Simulation summary

| compound | space group | system | theory | remark | density of electronic states g(E) within roughly 0.4 eV on either side of the Fermi level [states/eV per atom] |
|---|---|---|---|---|---|
| In₂BiTe | R3̄m, no. 166 | - | OFR2 | - | 0.430 |
| Nb₅Te₄ | I4/m, no. 87 | substitutional magnesium on the niobium site (7-fold site), on 1 of 15 sublattice sites | PBEsol | doubtful: it relaxed to a cell whose proportions differ from the given one's by over 8% | 0.570 |